First-principles data

At the DFT (r2SCAN) level, a neutral oxygen vacancy defect (Vac_O) in CuY₃O₆ in P1̄ (μ_O at the O-rich limit) shows an E_form of 2.19 eV.
At the r2SCAN+rVV10 level, ReCu₂Cl₆ in P2₁/c shows a theoretical band gap of 1.03 eV.
According to r2SCAN+rVV10, a SnPbP₄N₈(112̄0) slab in R3m has an ionization energy of 5.15 eV.
According to the study of adsorption in HSE06 (starting from r2SCAN's structures), a Ga₇Se₁₀(101̄0) slab in R32 (slab: large) has an E_ads of CO (HSE06) of -0.44 eV.
At the revTPSS level, hydrogen at an interstitial site (Hᵢ) in CuPdY₃ in R3 (remark: in a cell of 15 atoms) shows an Eb of one added H atom of 1.13 eV and an effective volume of one added hydrogen atom of -0.1 Å^3.
According to DFT (r2SCAN), K3CuS2 in I4132 has a bulk modulus of 17 GPa.
According to hybrid DFT (HSE06), SnRb₃Br₆ in R3̄ has a theoretical minimum vertical gap between the valence and conduction bands of 1.28 eV and a theoretical electronic band gap Eg with SOC included of 1.06 eV.
According to DFT (r2SCAN), Zn₃Pt in P6₃/mmc has a bulk modulus of 146 GPa.